First-principles data

| compound | space group | case | method | result |
|---|---|---|---|---|
| TiHfCN | I-4m2, tetragonal | neutral vacancy on the nitrogen sublattice (V_N) (next to 4 Hf and 2 Ti), 32-atom cell | r2SCAN | average outward breathing displacement of the defect's nearest neighbours 0.052 angstrom; maximum change in position of a host atom 0.056 angstrom |
| Ga2AlP2As | P3m1, trigonal | substitutional selenium impurity at the arsenic site (Se_As), 1 in 4 | r2SCAN | substitution energy 0.66 eV |